The complex formed by a zirconium atom occupying an aluminum lattice site and an interstitial hydrogen atom (Zr_Al–Hᵢ) in alpha-alumina (R3̄c) (charge -1, spin 1/2, about C1 symmetry, nucleus: O with 3 Al at 1.82 to 1.92 Å and 1 Zr at 2.07 Å, 2.07 Å from the atom with the most spin) was studied in hybrid DFT (HSE06), where its principal ¹⁷O hyperfine value (smallest in size) equals 4.98 MHz, its principal ¹⁷O hyperfine value (middle in size) equals 5.88 MHz, its principal ¹⁷O hyperfine value (largest in size) equals -8.66 MHz and its core-polarization part of the isotropic ¹⁷O hyperfine coupling equals 2.29 MHz.

Ta on Hf's site next to interstitial N in monoclinic HfO2 (P21/c) (charge +1, spin 1/2, about C1 symmetry, nucleus: O with 1 N at 1.34 Å, 1 Ta at 2.03 Å and 2 Hf at 2.53 to 2.73 Å, part of the defect, 1.34 Å from the atom with the most spin) was studied in hybrid DFT (HSE06) (remark: this charge is never the stable one), where its principal ¹⁷O hyperfine value (smallest in size) equals 26.6 MHz, its principal ¹⁷O hyperfine value (middle in size) equals 31.9 MHz, its principal ¹⁷O hyperfine value (largest in size) equals -158 MHz and its core-polarization part of the isotropic ¹⁷O hyperfine coupling equals 53.2 MHz.